H-covered diamond(110), neutral Sn atom on C's site, 1.07 nm² cell by r2SCAN+rVV10 (remark: this method missed its lab check; includes a rearrangement of the surface) -> segregation energy from the fifth atomic layer to the top atomic layer (negative if favourable) -7.67 eV, segregation energy from the fifth atomic layer to the second atomic layer (negative if favourable) -2.98 eV, segregation energy from the fifth atomic layer to the third atomic layer (negative if favourable) -0.68 eV, segregation energy from the fifth atomic layer to the fourth atomic layer (negative if favourable) -0.14 eV